Formula  Symmetry  Theory  Magnetic moment per atom [μB/atom]
Co1 Te2 Zn1  #115  PBEsol+U  0.00